Simulation summary

compound	space group	case	method	remark	result
Si(110) surface with H termination	-	reaction GeH2(g) + H* → GeH3* (insertion in a surface bond) at a surface Si atom, surface cell area 1.25 nm²	transition-state theory on RPBE//r2SCAN+rVV10	not checked against measurements	log10 of the gas-surface reaction rate in s⁻¹ per free site at a reactant gas pressure of 1 Torr and 400 °C 2.5; log10 of the gas-surface reaction rate in s⁻¹ per free site at a reactant gas pressure of 1 Torr and 600 °C 2.6; log10 of the gas-surface reaction rate in s⁻¹ per free site at a reactant gas pressure of 1 Torr and 800 °C 2.6; log10 of the gas-surface reaction rate in s⁻¹ per free site at a reactant gas pressure of 1 Torr and 1000 °C 2.7; common logarithm of the rate constant in s⁻¹ for the adsorbed reactant to cross the barrier at 400 °C 11.0; common logarithm of the rate constant in s⁻¹ for the adsorbed reactant to cross the barrier at 600 °C 11.5
indium gallium zinc oxide InGaZnO4	P2/m, No. 10	missing indium atom complexed with hafnium replacing indium, Ga and Zn ordered in rows, charge -1, spin 1/2, on the In site with 6 O at a mean 2.19 Å and the In site with 6 O at a mean 2.19 Å, about C1 symmetry, nucleus: In with 6 O at 2.10 to 2.26 Å, 2.23 Å from the atom with the most spin	HSE06	the isotropic part lacks core polarization	smallest-magnitude principal component of the indium-115 hyperfine interaction -75.6 MHz; principal ¹¹⁵In hyperfine coupling constant of intermediate magnitude -76.7 MHz; largest-magnitude principal value of the ¹¹⁵In hyperfine tensor -82.7 MHz
clean copper (111) surface	-	reaction HfCp(NMe2)3 → Hf(C5H5)(NMe2)2* + NMe2* (HfCp(NMe2)3 = (cyclopentadienyl)tris(dimethylamido)hafnium), 0.88 nm² surface unit cell	rev-vdW-DF2//r2SCAN+rVV10	r2SCAN+rVV10 missed its lab check on barriers; crowded by its periodic images	surface reaction barrier starting from the adsorbed state 0.60 eV; ETS − E(separated reactants) -0.19 eV
Ag	Fm-3m, No. 225	fluorine interstitial defect	r2SCAN + defect scattering theory	-	residual resistivity increase per at.% of defects, dilute limit 3.50 μΩ cm per at.%
O⁻ formation from gaseous VOBr3 by electron-induced ion-pair dissociation, leaving VBr3⁺	-	-	ωB97M-V//ωB97X-D3(BJ)	not checked against measurements; unsure, as CCSD(T) disagrees	thermochemical threshold Eth(0 K) 12.82 eV
charge-compensated Gd/Ge co-doped polar orthorhombic ZrO2 (Pca2_1) with Gd on 6.25% and Ge on 3.12% of cation sites and vacancies on 1.56% of O sites	-	zero stress, single Zr29Gd2GeO63 SQS, homogeneous polarization switching via Pbcm, O ions crossing the cation planes	LDA	the same calculation in r2SCAN+rVV10 missed its lab check; real films switch at far lower fields	theoretical intrinsic coercivity from the steepest slope of the polarization-reversal path, forward 18.0 MV/cm; intrinsic coercive field from the maximum slope of the switching path, backward 16.1 MV/cm
V_O near the interface of orthorhombic Hf0.5Zr0.5O2 with its (100) face on amorphous SiO2	-	5.0 Å into the amorphous SiO2 from interface 1, total charge 0, reaction: Si-Si + H2O → Si-OH + H-Si	HISS	one path at one site in one model; may include a change elsewhere in the stack; the products have a lower arrangement; not checked against measurements	final-state energy, EFS, with the bare neutral site and H2O in the gas phase as the energy zero -1.37 eV
substitutional Zn at the Si site 0.3 Å below the Ni/Si-terminated NiSi(111) surface	-	axes chosen so that b < a < c	RPBE on rescaled rev-vdW-DF2 geometries	the same calculation in rev-vdW-DF2 missed its lab check on pure metals	reaction energy ΔE for host + Zn(s) → Zn-substituted host + Si(s) 0.23 eV; E_segr from a like site at 4.9 Å depth to this site (negative if exothermic) -0.39 eV
complex of one oxygen vacancy and one added sulfur atom near the boundary between an amorphous Al2O3 film and bixbyite-phase In2O3(001)	-	0.1 Å into the a-Al2O3 from interface 1	TASK	one site in one model; shallow levels aren't counted	equilibrium charge state (EF at the VBM of bixbyite-phase In2O3) 2 e; equilibrium charge state (EF at the CBM of bixbyite-type In2O3) 0.00 e
N2H4 on unpassivated Cu2O(111)	-	intact molecule, surface coverage 0.81 nm^-2	rev-vdW-DF2//r2SCAN+rVV10	-	adsorption energy (negative if bound) -1.64 eV
interstitial Cl in amorphous Ga-Zn oxide (Ga:Zn = 1:2)	-	charge -1, as a chloride ion, with Cl bonded to Zn at 2.27 Å	r2SCAN	a learned potential made the glass	highest harmonic vibrational frequency of the defect atoms (host fixed) 250 cm-1; Bader charge on that Cl atom -0.69 e
Ir	Fm-3m, No. 225	unsupported (100) film with a thickness of 1.16 nm, made, 6 atomic layers thick, top surface covered by an ordered hydrogen overlayer at 6.7 atoms nm⁻², T = 300 K, current ∥ [011]	r2SCAN	not checked against measurements	ballistic conductance per unit width for a Fermi level shift of -0.2 eV 20.7 G₀/nm; ballistic conductance per unit width for a Fermi level shift of -0.1 eV 19.6 G₀/nm; ballistic conductance per unit width for a Fermi level shift of +0.1 eV 19.3 G₀/nm; ballistic conductance per unit width for a Fermi level shift of +0.2 eV 19.3 G₀/nm
elementary step *CH3NCH → *CH3NC + *H on the Si/Ti-terminated (131) facet of TiSi2 (C54 structure, a < b < c)	-	-	harmonic transition-state theory on rev-vdW-DF2	this method missed its lab check on barriers	base-10 logarithm of the forward reaction rate constant in s⁻¹ at 200 °C 7.5; base-10 logarithm of the forward reaction rate constant in s⁻¹ at 300 °C 8.7; base-10 logarithm of the forward reaction rate constant in s⁻¹ at 400 °C 9.5; log₁₀(k_−1/s⁻¹), reverse step, per site with θ = 1 for each reacting adsorbate, T = 300 °C 10.3
yttrium vanadium boride YVB4	Pbam, No. 55	at the r2SCAN equilibrium geometry, lattice constants ordered c < a < b	PBEsol	-	Sharvin conductance per unit area through the (111) plane 0.195 ×10¹⁵ S/m²
free pair of neutral silicon and tantalum atoms	-	energies in the center-of-mass system, classical scattering by the repulsive branch of the lowest state identified	scalar-relativistic Hartree-Fock	not checked against measurements	cross section for momentum transfer at an energy of 100 eV 4.00 Å²; cross section for momentum transfer at an energy of 300 eV 2.43 Å²; cross section for momentum transfer at an energy of 1000 eV 1.24 Å²; cross section for momentum transfer at an energy of 3000 eV 0.631 Å²
gas-phase dissociative electron attachment e⁻ + SiMe3(NCO) → SiMe3⁻ + NCO	-	-	CCSD(T)//ωB97X-D3(BJ)	not checked against measurements	thermochemical threshold Eth(0 K) 4.47 eV
(CH3)3CN* dissociation to CH3C(CH2)(CH3)N* + H* at the (110) surface of molybdenum	-	-	harmonic transition-state theory on RPBE//rev-vdW-DF2	-	base-10 logarithm of the forward reaction rate constant in s⁻¹ at 200 °C 3.5; base-10 logarithm of the forward reaction rate constant in s⁻¹ at 300 °C 5.1; base-10 logarithm of the forward reaction rate constant in s⁻¹ at 400 °C 6.2; log₁₀(k_−1/s⁻¹), reverse step, per site with θ = 1 for each reacting adsorbate, T = 300 °C 4.6
AlH(CH3)2* fragmentation step giving AlH(CH3)* + CH3* on a NiAl(110) slab with an Al/Ni mixed termination	-	-	harmonic transition-state theory on RPBE//rev-vdW-DF2	-	base-10 logarithm of the forward reaction rate constant in s⁻¹ at 200 °C 6.5; base-10 logarithm of the forward reaction rate constant in s⁻¹ at 300 °C 7.4; base-10 logarithm of the forward reaction rate constant in s⁻¹ at 400 °C 8.1; log₁₀(k_−1/s⁻¹), reverse step, per site with θ = 1 for each reacting adsorbate, T = 300 °C 11.4; log10 of the reactive sticking coefficient at 300 °C -0.8
amorphous indium gallium zinc oxide (In:Ga:Zn = 2:1:3 in atomic ratio) with interstitial oxygen	-	at a site where it rests at charge 0 as a peroxide ion, with O bonded to In at 2.16 Å, In at 2.25 Å, In at 2.29 Å, and O bonded to Zn at 2.07 Å, Zn at 2.10 Å	HISS	a learned potential made the glass; not checked against measurements, and a related check on crystals missed; a single hole may be bound too weakly; one site in one model; includes a lasting rearrangement of the glass; a lower form of another sort isn't counted	Ec − ε(-/2-) 1.62 eV; ε(-/2-) − Ev 1.53 eV
tungsten nitride W2N	I41/amd, No. 141	aluminum replacing tungsten	PBEsol on r2SCAN geometries	not checked against measurements; the host's order may not be its lowest	Al impurity formation energy, referenced to bulk Al and bulk W -0.55 eV
5-layer stack of BN in Ab Bc Cb Bc Cb stacking	-	atomic planes listed from the bottom, A/B/C for anions and a/b/c for cations	LDA	not checked against measurements	V_2 − V_1 (mean electrostatic potential at each layer's atoms, layers numbered from the bottom) 161.2 mV; V_3 − V_2 (mean electrostatic potential at each layer's atoms, layers numbered from the bottom) 4.5 mV; V_4 − V_3 (mean electrostatic potential at each layer's atoms, layers numbered from the bottom) 0.1 mV; V_5 − V_4 (mean electrostatic potential at each layer's atoms, layers numbered from the bottom) -17.1 mV
free pair of neutral silicon and sulfur atoms	-	b = 0 trajectory on the lowest electronic state found, as a function of relative translational energy	scalar-relativistic ωB97M-V	not checked against measurements	r_min at 1000 eV 0.4157 angstrom; r_min at 3000 eV 0.2506 angstrom
dissociative electron capture by Nb(OH)2 in the gas phase giving Nb(OH) + OH⁻	-	-	r2SCAN-D4//ωB97X-D3(BJ)	not checked against measurements	thermochemical threshold Eth(0 K) 3.77 eV
m-phase ZrO2 (P21/c) with a silicon content of 6.25% of all cations	-	in-plane cell vectors of the polar phase's (001) plane scaled by -1% biaxial strain, own orientation of lowest energy, one special quasi-random Zr30Si2O64 cell	r2SCAN+rVV10	the monoclinic phase is strongly distorted	crystal density 5.678 g cm⁻³; effective frequency of the polar phonons 354 cm-1